First-principles data

formula, space group, case, method, remark, result
dissociation of adsorbed Ru(CH2CHCH2)2 into adsorbed Ru(CH2CHCH2)(CH2CCH2) and H on Ru(0001), -, -, rev-vdW-DF2, this method missed its lab check, activation barrier from the adsorbed reactant 0.46 eV
GaAl3P4, P-43m, "interstitial Fe, an ordered alloy", r2SCAN meta-GGA, a lower state may be missing, "unpaired electrons (charge +3) 5; unpaired electrons (charge +2) 4; unpaired electrons (charge +1) 3; unpaired electrons (charge 0) 2; local moment on the Fe atom (charge +3, in its PAW sphere) 3.31 μB; local moment on the Fe atom (charge +2, in its PAW sphere) 3.10 μB"
reaction Ir(C2H4)(Cp)* → Ir(C2H4)* + (Cp)* on Ir(100), -, -, optB88-vdW//rev-vdW-DF2, "the same calculation in rev-vdW-DF2 missed its lab check; an adsorbate's ring lies on the surface, and has nearly left its metal", activation barrier from the adsorbed reactant 0.62 eV
Sn-N bond breaking by aqueous HF etchant on surface-oxidized Sn nitride (surface cluster model SnF3-NHSn(OH)3), -, "3 further explicit waters, etchant at 1 mol/L, a path on which the metal first binds the new group", r2SCAN-D4/SMD//B3LYP-D4, "this method missed its lab check; rough, as its top isn't a saddle; the metal has fewer neighbors than in many solids, so may react far more easily than its film; the metal may hold too few waters; ωB97M-V's barriers on metals are below measured ones; forms with a further bridge, which can be much lower, were left out", "Gibbs energy barrier at 25 °C (largest rise from the reactants or any minimum reached first) 100.7 kJ/mol; log10 of the Eyring rate per bond in s⁻¹ (25 °C, 1 mol/L of etchant) -4.8"
hexagonal La2O3, -, "point defect Zr_La, charge -1, atom: O with 1 Zr at 2.13 Å and 4 La at 2.74 to 2.75 Å, 2.1 Å from the defect", HSE06 ΔSCF on r2SCAN geometries, such values missed their lab check, core-level O 1s binding-energy shift (relative to the same site in the perfect crystal) 0.30 eV; core-level O 1s binding-energy shift (relative to the mean over O's sites in the perfect crystal) 0.04 eV
gas-phase abstraction reaction of O atoms with Ga(CH3)3 to give Ga(CH2)(CH3)2 and OH, -, -, ωB97X-D3(BJ), -, reaction entropy at 298 K and 1 bar 29.7 J/(mol K); zero-point contribution to the reaction enthalpy -11.0 kJ/mol
wurtzite AlN, P63mc, "S on N's site, charge 0, spin 1/2, about Cs symmetry, nucleus: N with 4 Al at 1.88 to 1.89 Å, 1.89 Å from the atom with the most spin", HSE06 hybrid DFT, -, net p spin on the atom (in its PAW sphere) 0.014 electrons
β-Si3N4(0001) substrate with reactive-site densities of 6.0 OH/nm² and 6.0 NH/nm², -, "reaction O-H* + ZnEt2 → O-ZnEt* + C2H6 (first ligand exchange), 1.50 nm² cell", r2SCAN+rVV10, this method missed its lab check on barriers, "activation barrier (from the adsorbed state) 0.78 eV; transition-state energy (relative to the separated reactants) 0.16 eV; reverse barrier (from the adsorbed products) 1.78 eV; overall barrier (largest rise from any state to a later one, desorption included) 0.78 eV"